DFT results

Within DFT (r2SCAN), Mg2AgGaAl [No. 11] is found to have an imaginary dielectric function ε_2 (interband only) at 0.5 eV of 63, an imaginary dielectric function ε_2 (interband only) at 0.75 eV of 48, an imaginary dielectric function ε_2 (interband only) at 1 eV of 33, an imaginary dielectric function ε_2 (interband only) at 1.25 eV of 33, an imaginary dielectric function ε_2 (interband only) at 1.5 eV of 38 and an imaginary dielectric function ε_2 (interband only) at 2 eV of 44.
Ba3EuBr8 [No. 139] was studied in r2SCAN+rVV10, where its Eu magnetic moment equals 6.94 Bohr magnetons.